Simulation summary

DFT-HSE06 run on molybdenite (MoS2) (P63/mmc), Bi incorporated on the S sublattice, 1 of 16 replaced finished: computed widest gap near the Fermi level = 0.734 eV, computed gap between filled and empty levels = 0.000 eV, net spin moment of the cell = 1 μB, largest spin moment on one atom = 0.213 μB
DFT (LDA) run on Na6AsPS8 (P-4), neutral antisite As on the S sublattice (next to 1 P), 32-atom supercell finished: computed widest gap near the Fermi level = 0.694 eV, computed gap between filled and empty levels = 0.015 eV
DFT (LDA) run on Si2GeN4 (P21/m), O incorporated on the N sublattice (site 2 of 4), 1 of 16 replaced finished: computed widest gap near the Fermi level = 3.060 eV, computed gap between filled and empty levels = 0.000 eV
DFT-PBEsol run on Al3InPAs3 (Pm), neutral antisite Al on the In sublattice, 32-atom supercell finished: computed widest gap near the Fermi level = 1.438 eV, computed gap between filled and empty levels = 1.438 eV
DFT (LDA) run on β-Ga2O3, N incorporated on the O sublattice (site 3 of 3), with 16.7% nitrogen finished: computed widest gap near the Fermi level = 1.291 eV, computed gap between filled and empty levels = 0.000 eV; vs lab value: undoped Ga2O3 (C2/m): band gap 4.9 eV (bulk)
HSE06@PBE run on rutile HfO2 (P42/mnm), neutral native O interstitial, 24-atom supercell finished: computed widest gap near the Fermi level = 6.059 eV, computed gap between filled and empty levels = 6.059 eV; vs lab value: undoped HfO2 (phase not stated): band gap 6.0 eV
optB88-vdW run on BC2N (P2221), biaxially strained by -0.8% in the (010) plane finished: computed widest gap near the Fermi level = 2.371 eV, computed gap between filled and empty levels = 2.371 eV; vs lab value: unstrained BC2N (phase not stated): band gap 2.1 eV (indirect, high-resolution EELS)
DFT-HSE06 run on ordered Na0.75Li0.25S (P3m1) finished: computed widest gap near the Fermi level = 2.414 eV, computed gap between filled and empty levels = 2.414 eV